Computed values

CdAg2P2S6 [C2/c, #15], 2D slab, 2 monolayers; HLE17; electron affinity: 5.0 eV
TiZrS2Se2 [P2/m, #10]; r2SCAN+D3(BJ); volume: 22 Å³ per atom
Ti6Bi2N, (0001) film, about 14 Å thick (on the ordered crystal's own axes); r2SCAN; work function: 3.9 eV
Ti2In5 [P4/mbm], (100) surface, 9.9 Å film; LDA; density of states within about 0.2 eV of the Fermi level: 0.953 states/eV per atom
BeO [F-43m]; HSE06; calculated smallest direct gap: 9.588 eV; vs lab value: BeO (wurtzite, P63mc): band gap = 10.5 eV (approximate value)
Sr3Li4Ge2N6 [C2/m, #12], neutral vacant N site (Va_N) (4-fold site), 45-atom simulation cell; LDA (remark: doubtful: the result may have an error that comes from the set-up or the analysis); largest spin moment on one atom: 0.113 μB
Zn6CdTe7 [R3m, #160]; HSE06; lattice constant a: 4.384 Å; lattice constant c: 75.41 Å
Al4NP3 [R3m, #160], (11-20) surface plane, film thickness 9.2 Å; PBEsol; ionization energy: 5.5 eV
Rh2HfLa [P4/mmm, #123], neutral vacant Hf site (Va_Hf), 32-atom simulation cell; HSE06; density of states within about 0.4 eV of the Fermi level: 0.577 states/eV per atom
Co16MoFe [C2/m, #12]; BEEF-vdW (remark: doubtful: it includes the strain energy of another functional's geometry); formation energy: 0.1 eV per atom
In4Hf3 [P4/mbm, #127], (110) surface plane, film thickness 14.3 Å; N12; calculated band gap: 0.0 eV
Hf2NiSi3 [Fmmm]; PBEsol; density of states within about 0.4 eV of the Fermi level: 0.264 states/eV per atom
Au2Ti [I4/mmm, #139], Mo-for-Au substitution (Mo_Au), 1-in-18 replacement; PBEsol; density of states within about 0.4 eV of the Fermi level: 0.614 states/eV per atom; net spin moment of the cell: 0.000 μB; largest spin moment on one atom: 0.000 μB
Ge4SeTe3 [Pm]; revTPSS; calculated widest gap near the Fermi level: 0.358 eV; calculated gap between filled and empty levels: 0.358 eV
TaIrSi [F-43m], Ge substituting for Si, 1 in 16; PBEsol; calculated widest gap near the Fermi level: 0.731 eV; calculated gap between filled and empty levels: 0.731 eV
Pt8Ti [I4/mmm, #139]; HSE12s; density of states within about 0.4 eV of the Fermi level: 0.663 states/eV per atom
Pd3Mg2Sb, (11-20) slab, slab thickness of about 9 Å, indexed in the ordered cell, Mg atoms nearest the surface replaced with Li; PBEsol; mean distance to the nearest neighbour: 2.643 Å; height between the outermost atoms: 6.952 Å; distance from a replaced site to the nearest atom of the rest of the film: 2.741 Å
InCoF6 [R-3], neutral Co-on-In antisite, 32-atom cell; LDA+U (remark: doubtful: the cell's symmetry or starting geometry may have kept it from a lower structure); spin polarisation near the Fermi level: -94.54 %
PbAgNaSe2 [P2/c, #13]; HSE06; calculated band gap: 1.5 eV
CoMgO3 [R-3, #148], (0001) surface plane, film thickness 18.0 Å; r2SCAN+rVV10; largest spin moment on one atom: 0.745 μB
scandium fluoride (ScF3) [Pm-3m, #221]; DD-r2SCANH; calculated band gap: 12.6 eV
ZnCdMg2S4 [I-42m, #121], Sb-for-Cd substitution (Sb_Cd), 1-in-5 replacement; PET-OMat-S (machine-learned potential); substitution energy: 2.5 eV
Bi2Se2Te, S-for-Se substitution (S_Se) (3-fold site) in a sheet, x_S = 7.14%; PBEsol (remark: doubtful); ionization energy: 5.5 eV
BaPdAg2Ga4 [R-3m], (10-10) surface, 5.1 Å film; LDA; work function: 3.7 eV